Calculated properties

[r2SCAN+rVV10] Ta4Bi (I4/mmm): magnetic moment per atom = 0.00 μB/atom
[DFT-HSE06] cubic KBiO₃ (Pn3̄, cubic): magnetic moment per atom = 0.00 μB/atom
[DFT-r2SCAN] Li4CdZnIn4Se4S6 (P21/m): magnetic moment per atom = 0.00 μB/atom
[DFT-r2SCAN] RhSnF7 (C2221): magnetic moment per atom = 0.00 μB/atom
[DFT-r2SCAN] hexagonal HoScOs₄ (P6₃mc, hexagonal) (remark: 4f moments left out): magnetic moment per atom = 0.00 μB/atom
[DFT-HSE06] monoclinic Na₁₅Sc₇Ir₈O₃₀ (C2/m, monoclinic): magnetic moment per atom = 0.00 μB/atom
[r2SCAN+rVV10] monoclinic As₂TeS₂ (P2₁/c, monoclinic): magnetic moment per atom = 0.00 μB/atom
[DFT-r2SCAN] cubic Si₃₃C₃₁ (P4̄3m, cubic): magnetic moment per atom = 0.00 μB/atom
[DFT-r2SCAN] Na3Bi2O6 (P2/c): magnetic moment per atom = 0.00 μB/atom
[r2SCAN+rVV10] orthorhombic Na₂PdSe₂ (Immm, orthorhombic): magnetic moment per atom = 0.00 μB/atom
[r2SCAN+U+rVV10] orthorhombic Co(H₂PO₂)Cl·H₂O (Pbca, orthorhombic): magnetic moment per atom = 0.00 μB/atom
[DFT-r2SCAN] hexagonal CuBe₃ (P6₃/mmc, hexagonal): magnetic moment per atom = 0.00 μB/atom
[r2SCAN+rVV10] tetragonal La₂Hf (I4/mmm, tetragonal): magnetic moment per atom = 0.00 μB/atom
[DFT-r2SCAN] ZrCoSn (F-43m): magnetic moment per atom = 0.00 μB/atom
[DFT-r2SCAN] tetragonal LiZr₂Ag₂Al (P4/mmm, tetragonal): magnetic moment per atom = 0.00 μB/atom
[DFT-r2SCAN] cubic LiTa₃Os₄ (Im3̄m, cubic): magnetic moment per atom = 0.00 μB/atom
[DFT-r2SCAN] triclinic Na₂₅ZrNb₇O₃₂ (P1, triclinic): magnetic moment per atom = 0.00 μB/atom
[r2SCAN+rVV10] triclinic MgSiTe₃ (P1̄, triclinic): magnetic moment per atom = 0.00 μB/atom
[r2SCAN+rVV10] BaPbTe2 (I41/amd): magnetic moment per atom = 0.00 μB/atom
[DFT-r2SCAN] hexagonal Er₂RhSi₃ (P6₃/mmc, hexagonal) (remark: 4f moments left out): magnetic moment per atom = 0.00 μB/atom
[DFT-r2SCAN] trigonal Ba₂Bi₂O₅ (P3̄, trigonal): magnetic moment per atom = 0.00 μB/atom
[r2SCAN+rVV10] tetragonal HgZnSi₂As₄ (I4̄2m, tetragonal): magnetic moment per atom = 0.00 μB/atom
[r2SCAN0] rhombohedral Ba₂₆MgO₂₇ (R3m, rhombohedral): magnetic moment per atom = 0.00 μB/atom
[DFT (LDA)] monoclinic AuAl (P2₁/m, monoclinic): magnetic moment per atom = 0.00 μB/atom
[r2SCAN+rVV10] tetragonal Sr₂AlSi₂O₆N (P4̄2₁m, tetragonal): magnetic moment per atom = 0.00 μB/atom
[DFT (LDA)] monoclinic Pt₅Au₃Zn₄ (P2/m, monoclinic): magnetic moment per atom = 0.00 μB/atom
[DFT-r2SCAN] CuMn14Se14At (I-4): magnetic moment per atom = 0.00 μB/atom
[DFT-r2SCAN] tetragonal Hg₂CdZnS₄ (P4̄, tetragonal): magnetic moment per atom = 0.00 μB/atom
[DFT-r2SCAN] tetragonal Sc₂MoO₆ (P4₂/mnm, tetragonal): magnetic moment per atom = 0.00 μB/atom
[r2SCAN+D4] GeBi4Br2 (R-3m): magnetic moment per atom = 0.00 μB/atom
[r2SCAN+rVV10] orthorhombic Zr₂Si₃Te (Cmcm, orthorhombic): magnetic moment per atom = 0.00 μB/atom
[DFT-r2SCAN] cubic Cs₂LiPO₄ (F4̄3m, cubic): magnetic moment per atom = 0.00 μB/atom